Q: What does PET-OMat-S (machine-learned potential) give for orthorhombic VCr3 (Cmcm, #63)?
A: The volume per atom is 11.9 Å³ per atom.